[MACE-MPA-0 (machine-learned potential)] NbW3CN3 in Cm: energy of formation = -0.4 eV per atom
[AM05] CaMgW2Se8 in I-4 (remark: doubtful: it includes the strain energy of another functional's geometry): energy of formation = -0.4 eV per atom
[r2SCAN] Al8P3As5 in Cm, Cm order with 54% unlike pairs (remark: doubtful: it includes the strain energy of another functional's geometry): energy of formation = -0.7 eV per atom
[PBE+U] EuPdCd4 in Cmcm: energy of formation = -0.3 eV per atom
[r²SCAN+rVV10] Pb2V2Te5 in P-3m1 (remark: doubtful: it includes the strain energy of another functional's geometry): energy of formation = -0.4 eV per atom
[PBE] HfZrTi2O8 in I-4m2 (remark: doubtful: it includes the strain energy of another functional's geometry): energy of formation = -3.2 eV per atom
[SevenNet-l3i5 (machine-learned potential)] MgZnBr4 in Cmmm: energy of formation = -1.2 eV per atom
[r²SCAN+rVV10] Ta2TiCN2 in Amm2 (remark: doubtful: it includes the strain energy of another functional's geometry): energy of formation = -1.1 eV per atom
[PBEsol] CuInSn2O6 in Pmm2: energy of formation = -1.2 eV per atom
[PBEsol] Ba2CeRuO6 in Fm-3m: energy of formation = -2.6 eV per atom
[PBE+D3(BJ)] BiSbSe2Te in R3m: energy of formation = -0.3 eV per atom
[PBEsol] MgCd2ZnO4 in R3m: energy of formation = -1.5 eV per atom
[r2SCAN] Hf3NbO8 in P4/mmm: energy of formation = -3.4 eV per atom
[PBE] Ba2SnRuO6 in P4/mmm: energy of formation = -1.9 eV per atom
[PBEsol] Cs2LiSbI6 in Fm-3m: energy of formation = -1.2 eV per atom
[PBE] ZrGeO4 in Pmn21: energy of formation = -2.5 eV per atom